Simulation summary

Crystal & Case & Theory & Remark & ΔE$_{sw}$ (switching barrier) [meV per formula unit] & Energy offset of the reversed-polarization state from the starting state, without dopant migration [meV per formula unit] & c-axis spontaneous polarization, half the polarization change on switching [μC/cm2] & out-of-plane component of the spontaneous polarization (P$_s$) [μC/cm2] \\
\hline
Pca2₁ ZrO$_2$ with 3.12% Zn on cation sites, compensated by vacancies on 1.56% of O sites & ε = 0% (biaxial), (111) film, Zr$_{31}$ZnO$_{63}$ SQS supercell, uniform P reversal along the tetragonal-mediated path & r2SCAN+rVV10 & not checked against measurements & 29.5 & 8.0 & 48.8 & 28.5 \\